DFT results

* Mn-Fe compound MnFe2 [C2/m, no. 12]: MACE-MPA-0 (machine-learned potential) V/N 10.7 Å^3/atom
* RuS2 [Pnnm]: r2SCAN+rVV10 calculated energy gap 0.97 eV; vs measured: RuS2 (pyrite, Pa-3): band gap = 1.3 eV (indirect, approximate, optical absorption)
* GeZrO4 [P-4m2]: PBE (remark: doubtful) average ε∞ 6.136, isotropically averaged refractive index n(λ → ∞) 2.477
* Ni-Cu-Al compound NiCuAl4 [P4/mmm, no. 123]: PBEsol theoretical density 4.149 g cm⁻³, mean nearest-neighbour distance 2.452 Å, unit-cell edge length a 4.090 Å, lattice parameter c 5.507 Å, avg. NN distance at the Ni site (10 neighbors) 2.507 Å